Calculated properties

[r2SCAN meta-GGA] Hg₃ZnS₃Se in Pm, on the lattice of Cd3ZnS3Se: avg. NN distance r_NN = 2.451 Å, ⟨d_NN⟩ (Hg site, 4-fold coordination) = 2.568 Å
[DFT (PBEsol)] rutile-type iridium oxide, -4.5% uniaxial strain along [001], other dimensions held: avg. NN distance r_NN = 1.923 Å, min. O–1NN distance = 1.923 Å, d_max from O to its first coordination shell = 1.947 Å
[DFT (PBEsol)] Sc2InN3 in P4/mmm, +4.5% uniaxial strain along [001], other dimensions held: avg. NN distance r_NN = 2.259 Å, min. N–1NN distance = 2.253 Å, d_max from N to its first coordination shell = 2.463 Å
[DFT (PBEsol)] AlVTe₄, ultrathin sheet, -1.6% biaxial strain in its plane: avg. NN distance r_NN = 2.702 Å, thickness excluding van der Waals radii = 3.557 Å, min. V–1NN distance = 2.662 Å, d_max from V to its first coordination shell = 2.733 Å
[DFT (PBEsol)] CrNbSe₂O₁₀ in P4, on the lattice of CrNbS2O10: avg. NN distance r_NN = 1.708 Å, ⟨d_NN⟩ (Se site, 4-fold coordination) = 1.700 Å
[DFT (PBE)] NaLaHf₂O₆ in P4/mmm, on the lattice of NaLaTi2O6: avg. NN distance r_NN = 2.101 Å, ⟨d_NN⟩ (Hf site, 6-fold coordination) = 1.969 Å
[DFT-LDA] Cu₂PN₂Br in P6̄m2, on the lattice of Cu2VN2Br: avg. NN distance r_NN = 2.087 Å, ⟨d_NN⟩ (P site, 6-fold coordination) = 2.075 Å
[DFT (PBEsol)] ZnTe in F-43m, +2.25% biaxial strain in the (001) plane, other dimensions held: avg. NN distance r_NN = 2.667 Å, min. Zn–1NN distance = 2.667 Å, d_max from Zn to its first coordination shell = 2.667 Å